LDA+SOC run on HgTe4Zn3 [Amm2] (remark: without LO-TO splitting) finished: maximum zone-center phonon frequency (no LO-TO splitting) = 187 cm⁻¹
MACE-MPA-0+D3(BJ) (machine-learned potential) run on Bi2OS2 [P4/nmm] (remark: without LO-TO splitting) finished: maximum zone-center phonon frequency (no LO-TO splitting) = 514 cm⁻¹
PET-OMAD-S (machine-learned potential) run on V2TiSiC4 [P3m1], on the lattice of Ta2TiSiC4 (remark: without LO-TO splitting) finished: maximum zone-center phonon frequency (no LO-TO splitting) = 637 cm⁻¹
r2SCAN+D3(BJ) run on SSe3Ti2 [Pm], +3% [100] uniaxial strain, lateral dimensions fixed (remark: without LO-TO splitting) finished: maximum zone-center phonon frequency (no LO-TO splitting) = 353 cm⁻¹